At the r²SCAN+rVV10 level, a Co atom (bonded to 5 C and Co, and to Al of the surface) of intact adsorbed dicobalt hexacarbonyl tert-butylacetylene on pristine α-Al2O3(0001) (adsorbate coverage of 0.73 per nm²) (remark: a bond of the surface opens) shows a min. Co-C bond distance of 1.75 Å, a longest Co-C bond distance of 1.96 Å, a bond distance R(Co–Co) of 2.48 Å, an adsorbate–substrate bond distance d(Co–Al) of 2.68 Å and a Δz above the uppermost heavy atom of the adsorbate-free surface of 3.0 Å.